Q: What does r²SCAN give for SnZnCu₂SeS₃ (space group P1, #1)?
A: The strongest infrared line is 333 cm-1, the strongest infrared line's intensity is 229 km/mol, the total infrared intensity is 1646 km/mol and the highest polar longitudinal frequency is 347 cm-1.

Q: What does r²SCAN give for 3R-CuLaO₂?
A: The strongest infrared line is 282 cm-1, the strongest infrared line's intensity is 1244 km/mol, the total infrared intensity is 2173 km/mol and the highest polar longitudinal frequency is 700 cm-1.

Q: What does r2SCAN+U and HSE06 give for LuCu3Fe4O12 (space group Im-3)?
A: The strongest infrared line is 504 cm-1, the strongest infrared line's intensity is 11721 km/mol, the total infrared intensity is 19387 km/mol and the highest polar longitudinal frequency is 660 cm-1.

Q: What does r²SCAN give for the bismuth molybdenum oxide Bi₁₄Mo₅O₃₆ (space group C2, #5)?
A: The strongest infrared line is 738 cm-1, the strongest infrared line's intensity is 4845 km/mol, the total infrared intensity is 62199 km/mol and the highest polar longitudinal frequency is 901 cm-1.

Task: estimate the r2SCAN and HSE06 result for Mn2AlCr3Se8 (space group R-3m).
Answer: strongest infrared line 257 cm-1, strongest infrared line's intensity 1222 km/mol, total infrared intensity 3075 km/mol and highest polar longitudinal frequency 336 cm-1

Task: estimate the r2SCAN+rVV10 and r2SCAN result for beta-thorium tetrachloride.
Answer: strongest infrared line 224 cm-1, strongest infrared line's intensity 580 km/mol, total infrared intensity 1165 km/mol and highest polar longitudinal frequency 298 cm-1

Q: What does r2SCAN+rVV10 and r2SCAN give for Sr4P2Te (space group Fd-3m)?
A: The strongest infrared line is 221 cm-1, the strongest infrared line's intensity is 1884 km/mol, the total infrared intensity is 2083 km/mol and the highest polar longitudinal frequency is 274 cm-1.

Task: estimate the r²SCAN result for the barium tin vanadium oxide BaSnV₂O₈ (space group P3̄, #147).
Answer: strongest infrared line 809 cm-1, strongest infrared line's intensity 6213 km/mol, total infrared intensity 10321 km/mol and highest polar longitudinal frequency 980 cm-1

Task: estimate the r²SCAN result for CuSrSbOSe₂ (space group P2₁/m, #11).
Answer: strongest infrared line 592 cm-1, strongest infrared line's intensity 800 km/mol, total infrared intensity 3144 km/mol and highest polar longitudinal frequency 639 cm-1

Q: What does r2SCAN+rVV10 and r2SCAN give for Pb2Bi2Se5 (space group P-3m1)?
A: The strongest infrared line is 65 cm-1, the strongest infrared line's intensity is 3622 km/mol, the total infrared intensity is 4637 km/mol and the highest polar longitudinal frequency is 172 cm-1.

Q: What does r²SCAN give for the indium aluminum oxide InAlO₃ (space group P6₃/mmc, #194)?
A: The strongest infrared line is 418 cm-1, the strongest infrared line's intensity is 1463 km/mol, the total infrared intensity is 3576 km/mol and the highest polar longitudinal frequency is 780 cm-1.

Q: What does r²SCAN give for Mg2FeH6 (space group Fm-3m)?
A: The strongest infrared line is 1856 cm-1, the strongest infrared line's intensity is 2656 km/mol, the total infrared intensity is 4605 km/mol and the highest polar longitudinal frequency is 1896 cm-1.

Task: estimate the r2SCAN and HSE06 result for the barium gadolinium zinc oxide BaGd₂ZnO₅ (space group Pnma, #62).
Answer: strongest infrared line 286 cm-1, strongest infrared line's intensity 1423 km/mol, total infrared intensity 6947 km/mol and highest polar longitudinal frequency 593 cm-1

Task: estimate the r2SCAN and HSE06 result for CuSO4 (space group Pnma).
Answer: strongest infrared line 1180 cm-1, strongest infrared line's intensity 972 km/mol, total infrared intensity 4401 km/mol and highest polar longitudinal frequency 1294 cm-1

Q: What does r²SCAN give for strontium pyrotantalate (Sr₂Ta₂O₇) (space group Fd3̄m, #227)?
A: The strongest infrared line is 294 cm-1, the strongest infrared line's intensity is 5846 km/mol, the total infrared intensity is 17323 km/mol and the highest polar longitudinal frequency is 731 cm-1.

Task: estimate the r²SCAN result for huntite-type yttrium gallium borate (space group R32, #155).
Answer: strongest infrared line 1247 cm-1, strongest infrared line's intensity 7105 km/mol, total infrared intensity 17400 km/mol and highest polar longitudinal frequency 1442 cm-1

Q: What does r2SCAN+U and HSE06 give for Mg₂MnO₅B (space group Pbam, #55)?
A: The strongest infrared line is 1262 cm-1, the strongest infrared line's intensity is 1261 km/mol, the total infrared intensity is 6780 km/mol and the highest polar longitudinal frequency is 1371 cm-1.

Q: What does r²SCAN give for silver hexafluorotitanate (Ag₂TiF₆) (space group P3̄1m, #162)?
A: The strongest infrared line is 503 cm-1, the strongest infrared line's intensity is 2128 km/mol, the total infrared intensity is 3983 km/mol and the highest polar longitudinal frequency is 668 cm-1.

Q: What does r²SCAN give for NbTaMgBa₃O₉ (space group P3m1, #156)?
A: The strongest infrared line is 205 cm-1, the strongest infrared line's intensity is 6156 km/mol, the total infrared intensity is 16986 km/mol and the highest polar longitudinal frequency is 803 cm-1.

Q: What does r²SCAN give for RbLaMo2O8 (space group P4/nnc)?
A: The strongest infrared line is 790 cm-1, the strongest infrared line's intensity is 2979 km/mol, the total infrared intensity is 9309 km/mol and the highest polar longitudinal frequency is 927 cm-1.

Q: What does r2SCAN+U and HSE06 give for VBF₅ (space group C2/c, #15)?
A: The strongest infrared line is 1045 cm-1, the strongest infrared line's intensity is 752 km/mol, the total infrared intensity is 2813 km/mol and the highest polar longitudinal frequency is 1153 cm-1.

Q: What does r2SCAN+rVV10 and r2SCAN give for Sb2TeSe2 (space group R3m)?
A: The strongest infrared line is 68 cm-1, the strongest infrared line's intensity is 3542 km/mol, the total infrared intensity is 4002 km/mol and the highest polar longitudinal frequency is 195 cm-1.

Q: What does r²SCAN give for the neodymium thulium sulfide NdTm₃S₆ (space group P2₁/m, #11)?
A: The strongest infrared line is 189 cm-1, the strongest infrared line's intensity is 1379 km/mol, the total infrared intensity is 4793 km/mol and the highest polar longitudinal frequency is 355 cm-1.

Q: What does r²SCAN give for TiGeO₄ (space group P2₁/c, #14)?
A: The strongest infrared line is 372 cm-1, the strongest infrared line's intensity is 2570 km/mol, the total infrared intensity is 9544 km/mol and the highest polar longitudinal frequency is 802 cm-1.